amorphous Ta₂O₅ with 4.7 OH/nm² after O-H* + Ru(dmpd)2 → O-Ru(dmpd)* + Hdmpd, H2 adsorbed, 1.27 nm² cell
functional: HSE06-D3(BJ)//r²SCAN+rVV10
remark: not checked against measurements; one patch of a glass that a learned potential made; the precursor's own reaction is doubtful; the reference surface relaxed to a lower form; the slab has a lower form
E_ads of the molecule (negative = bound): -0.43 eV

amorphous SiO2 with 4.1 Si-CH3 per nm², (1-ethyl-1,4-cyclohexadiene)(ethylbenzene)ruthenium adsorbed, 1.45 nm² cell
functional: HSE06-D3(BJ)//r²SCAN+rVV10
remark: not checked against measurements; one patch of a glass that a learned potential made; the slab may have a lower form
E_ads of the molecule (negative = bound): -0.85 eV

clean Rh(111) surface, (dimethylamino)trimethylsilane adsorbed, 0.99 nm² cell
functional: optB88-vdW//r²SCAN+rVV10
remark: not checked against measurements; its electronic state is in doubt; r2SCAN+rVV10's magnetism here may be an artefact
E_ads of the molecule (negative = bound): -1.26 eV

bare Cu(111), HfCl4 adsorbed on a full inhibitor layer of butyltrihydroxysilane (bound by Si(nBu)(OH)3 → SiC4H11O3* + ½ H2; 5.4 per nm²), 1.48 nm² cell
functional: r²SCAN+rVV10
remark: not checked against measurements; the reference layer relaxed to a lower form
E_ads of the molecule (negative = bound): -0.32 eV

clean Mo(110) surface, H2 adsorbed on a full inhibitor layer of iodoethane (bound by EtI → C2H5* + I*; 2.6 per nm²), 1.54 nm² cell
functional: RPBE//r²SCAN+rVV10
remark: r2SCAN+rVV10 missed its lab check on layers' densities and losses
E_ads of the molecule (negative = bound): 0.02 eV

pristine TiN(100), Mo(CO)6 adsorbed on a full inhibitor layer of pyridine (bound by pyridine → C5H4N* + ½ H2; 4.5 per nm²), 1.78 nm² cell
functional: rev-vdW-DF2//r²SCAN+rVV10
remark: not checked against measurements; its electronic state is in doubt
E_ads of the molecule (negative = bound): -0.37 eV

clean distorted cubic-phase TaN(100), (benzene)(1,3-cyclohexadiene)ruthenium adsorbed, 1.54 nm² cell
functional: rev-vdW-DF2//r²SCAN+rVV10
remark: not checked against measurements; a structure isn't fully relaxed; crowded by its periodic images; its electronic state is in doubt; the adsorbed molecule has a nearly broken bond; the ideal slab's distortion is peculiar to this cell
E_ads of the molecule (negative = bound): -2.72 eV

hydroxylated wurtzite ZnO(0001) (5.6 bridging OH/nm²), bis(ethylcyclopentadienyl)ruthenium adsorbed on a full inhibitor layer of (dimethylamino)trimethylsilane (bound by SiMe3(NMe2) + H* → SiC3H9* + C2H7N; 2.8 per nm²), less one molecule per cell,, 1.44 nm² cell
functional: rev-vdW-DF2//r²SCAN+rVV10
remark: not checked against measurements; the polar slab has an unscreened field
E_ads of the molecule (negative = bound): -0.84 eV

amorphous HfO2 with 6.7 OH per nm², (cyclopentadienyl)tris(dimethylamido)hafnium adsorbed on a full inhibitor layer of octylphosphonic acid (bound by OctPO3H2 + OH* → PC8H17O3* + H* + H2O; 5.0 per nm²), 1.19 nm² cell
functional: HSE06-D3(BJ)//r²SCAN+rVV10
remark: not checked against measurements; one patch of a glass that a learned potential made; the reference layer relaxed to a lower form
E_ads of the molecule (negative = bound): -0.61 eV

amorphous MoO3 with 4.1 OH per nm² (a model of molybdenum's native oxide), MoCl5 adsorbed on a full inhibitor layer of butylphosphonic acid (bound by BuPO3H2 + OH* → PC4H10O3* + H2O; 3.4 per nm²), less one molecule per cell,, 1.46 nm² cell
functional: r²SCAN+rVV10
remark: not checked against measurements; includes a rearrangement of the surface; one patch of a glass that a learned potential made; the reference layer relaxed to a lower form
E_ads of the molecule (negative = bound): -1.06 eV

(0001) surface of cobalt with all fcc hollow sites occupied by hydrogen atoms, MoO2Cl2 adsorbed, 0.84 nm² cell
functional: r²SCAN+rVV10
remark: not checked against measurements
E_ads of the molecule (negative = bound): -0.46 eV

bare β-Mo2N(001), HfCl4 adsorbed, 1.44 nm² cell
functional: r²SCAN+rVV10
remark: not checked against measurements; r2SCAN+rVV10's magnetism here may be an artefact; the slab has a lower form
E_ads of the molecule (negative = bound): -4.08 eV

clean Ru(0001) surface, HfCl4 adsorbed on a full inhibitor layer of 1-hexene (bound by BuCHCH2 → C6H11* + ½ H2; 4.4 per nm²), 1.57 nm² cell
functional: optB88-vdW//r²SCAN+rVV10
remark: not checked against measurements
E_ads of the molecule (negative = bound): -0.68 eV

clean W(110) surface, tris(methylcyclopentadienyl)yttrium adsorbed on a full inhibitor layer of (dimethylamino)trimethylsilane (bound by SiMe3(NMe2) → SiC5H14N* + ½ H2; 2.0 per nm²), 1.48 nm² cell
functional: optB88-vdW//r²SCAN+rVV10
remark: not checked against measurements
E_ads of the molecule (negative = bound): -0.99 eV

β-Si₃N₄(0001) surface with 6.0 Cl atoms and 6.0 NH groups per nm², MoCl5 adsorbed, 1.50 nm² cell
functional: rev-vdW-DF2//r²SCAN+rVV10
remark: not checked against measurements
E_ads of the molecule (negative = bound): -0.34 eV

amorphous TiO₂ with 4.1 OH per nm² after the reaction O-H* + Ru(C₆H₆)(chd) → O-Ru(C₆H₆)(chd·H)*, H2 adsorbed, 1.46 nm² cell
functional: rev-vdW-DF2//r²SCAN+rVV10
remark: not checked against measurements; one patch of a glass that a learned potential made
E_ads of the molecule (negative = bound): -0.09 eV

amorphous Si₂N₂O (1.7 NH₂/nm², 3.4 OH/nm², 3.4 NH/nm²), tetrakis(dimethylamido)hafnium adsorbed on a full inhibitor layer of (dimethylamino)trimethylsilane (bound by SiMe3(NMe2) + H* → SiC3H9* + C2H7N; 2.5 per nm²), less one molecule per cell,, 1.18 nm² cell
functional: r²SCAN+rVV10
remark: not checked against measurements; one patch of a glass that a learned potential made; the slab has a lower form
E_ads of the molecule (negative = bound): -0.83 eV

wurtzite CoO(0001) with 5.7 bridging OH per nm² (a model of native cobalt oxide), tetrakis(dimethylamido)hafnium adsorbed on a full inhibitor layer of (dimethylamino)trimethylsilane (bound by SiMe3(NMe2) + H* → SiC3H9* + C2H7N; 2.8 per nm²), 1.40 nm² cell
functional: r²SCAN+rVV10
remark: not checked against measurements
E_ads of the molecule (negative = bound): -0.59 eV

clean Pt(111) surface, MoCl5 adsorbed on a full inhibitor layer of butylphosphonic acid (bound by BuPO3H2 → PC4H10O3* + ½ H2; 4.8 per nm²), 1.67 nm² cell
functional: optB88-vdW//r²SCAN+rVV10
remark: not checked against measurements
E_ads of the molecule (negative = bound): -1.06 eV

Si₀.₅Ge₀.₅(100)(2×1) at 1 ML H coverage (one H on each dimer atom), tetrakis(ethylmethylamido)hafnium adsorbed, 1.22 nm² cell
functional: r²SCAN+rVV10
remark: not checked against measurements; crowded by its periodic images; one random arrangement of the alloy
E_ads of the molecule (negative = bound): -0.84 eV

amorphous Al₂O₃ with adsorbed O-Ru(EtCp)* (OH density 7.2 per nm²) from the reaction of Ru(EtCp)(dmpd) with O-H* that releases dimethylpentadiene (Hdmpd), H2 adsorbed, 1.11 nm² cell
functional: optB88-vdW//r²SCAN+rVV10
remark: not checked against measurements; a bond of the adsorbed molecule is much longer than in the gas; one patch of a glass that a learned potential made; the slab has a lower form
E_ads of the molecule (negative = bound): -0.11 eV

H-terminated Ge(100)-(2×1), one H per surface dimer atom, (tert-butyl)phosphine adsorbed, 1.28 nm² cell
functional: ωB97M-V//r²SCAN+rVV10
remark: not checked against measurements
E_ads of the molecule (negative = bound): -0.45 eV